DFT results

GeSnSSe [#160], -1% biaxial strain in the (0001) plane by hybrid DFT (HSE06) (remark: doubtful: the step to a band edge, which was taken from another method's bands, may not hold here) → theoretical minimum direct band gap 0.565 eV
WSeTe [#187], -1.5% biaxial strain in the (0001) plane by DFT (LDA) → theoretical minimum direct band gap 0.941 eV